Simulation summary

- ScCu2Al3 in P6/mmm: mBEEF DOS near EF (about ±0.4 eV) 0.284 states/eV per atom
- Sc-Zn-In compound Sc3Zn2In in P4/mmm, Mg on the In site, 11.1% Mg: vdW-DF-C09 DOS near EF (about ±0.4 eV) 0.756 states/eV per atom
- tin cadmium selenide (SnCdSe2) in P4/mmm, Ga on the Cd site, 1 in 8: DFT-PBEsol DOS near EF (about ±0.4 eV) 0.200 states/eV per atom
- Fe-Co compound Fe2Co in I4/mmm, Ni on the Co site, 1 in 9: DFT-r2SCAN DOS near EF (about ±0.4 eV) 0.460 states/eV per atom, spin polarisation in the vicinity of the Fermi level -43.49 %, total spin moment per cell 66.81 μ_B, highest spin moment of any atom 2.974 μ_B
- L12 AlPt3, Rh on the Al site, 1 in 8: AM05 DOS near EF (about ±0.4 eV) 0.803 states/eV per atom
- Sr2PtPd3 in R-3m, Ni substituting for Pt, 1 in 4: DFT-PBEsol DOS near EF (about ±0.4 eV) 0.513 states/eV per atom
- Mo2SeTe3, neutral Mo-on-Se antisite in a sheet, 36-atom cell: DFT-PBEsol DOS near EF (about ±0.4 eV) 0.373 states/eV per atom
- Mo2PtAl9 in R3: TASK DOS near EF (about ±0.4 eV) 0.342 states/eV per atom
- Mn-Ir-Al compound MnIr2Al3 in P4/mmm, Pb on the Al site (8-fold site), 1 in 12: r2SCAN+rVV10 DOS near EF (about ±0.4 eV) 0.298 states/eV per atom, spin polarisation in the vicinity of the Fermi level -26.93 %, total spin moment per cell 11.27 μ_B, highest spin moment of any atom 3.093 μ_B
- InAl5 in P4/mmm, Ge substituting for Al (site 1 of 3), 1 in 20: DFT (LDA) DOS near EF (about ±0.4 eV) 0.425 states/eV per atom
- hafnium cobalt germanide (Hf4Co7Ge6) in Im-3m, Pt on the Ge site, 1 in 12: DFT (LDA) DOS near EF (about ±0.4 eV) 0.525 states/eV per atom
- Rh-Pt compound Rh3Pt13 in Amm2: LAK DOS near EF (about ±0.4 eV) 1.529 states/eV per atom
- ordered YAuSi0.25Ge0.75 in Cm: r2SCAN+SOC (remark: doubtful: the average over energy may be far from the value at the Fermi level itself, and can even change the other way) DOS near EF (about ±0.4 eV) 0.386 states/eV per atom
- Zr-V-W compound Zr2V3W in R-3m: DFT-r2SCAN DOS near EF (about ±0.4 eV) 1.368 states/eV per atom
- Au-Cu-Sn compound AuCu2Sn3 in R-3c: DFT-HSE06 DOS near EF (about ±0.4 eV) 0.289 states/eV per atom
- Al3InSbTe3 in Immm: DFT-PBEsol DOS near EF (about ±0.4 eV) 0.335 states/eV per atom, In4SbTe3–Al4SbTe3 mixing energy (I4/mmm endmembers as reference) 17.97 meV/atom
- Mg6CrNiO8 in P4/mmm, neutral O vacancy (next to 1 Cr, 4 Mg and 1 Ni), 32-atom cell: r2SCAN+rVV10 DOS near EF (about ±0.4 eV) 0.110 states/eV per atom, spin polarisation in the vicinity of the Fermi level -28.08 %, total spin moment per cell 10.11 μ_B, highest spin moment of any atom 3.157 μ_B
- W-Al compound WAl12 in Im-3, Sb on the W site, 1 in 4: DFT-HSE06 DOS near EF (about ±0.4 eV) 0.267 states/eV per atom
- Ca-Mg compound CaMg3 in P6_3/mmc: DFT-PBEsol DOS near EF (about ±0.4 eV) 0.610 states/eV per atom
- Ti-Ta-Ru-Al compound Ti2TaRuAl4 in Pmm2, neutral Ti-on-Ta antisite, 32-atom cell: DFT-r2SCAN DOS near EF (about ±0.4 eV) 0.640 states/eV per atom
- fcc Fe in Fm-3m, Zn substituting for Fe, 1 in 27: r2SCAN+rVV10 DOS near EF (about ±0.4 eV) 0.819 states/eV per atom, spin polarisation in the vicinity of the Fermi level -66.01 %, total spin moment per cell 73.04 μ_B, highest spin moment of any atom 2.927 μ_B
- ordered MnFeCoSn0.5Si0.5 in P-4m2: DFT-r2SCAN DOS near EF (about ±0.4 eV) 0.759 states/eV per atom, spin polarisation in the vicinity of the Fermi level -41.49 %, highest spin moment of any atom 2.779 μ_B
- Ag-Zn-Ga compound Ag9Zn2Ga in P4/mmm, neutral Zn vacancy, 24-atom cell: DFT-HSE06 DOS near EF (about ±0.4 eV) 0.253 states/eV per atom
- Y2Pt6P in C2/m: revTPSS DOS near EF (about ±0.4 eV) 0.377 states/eV per atom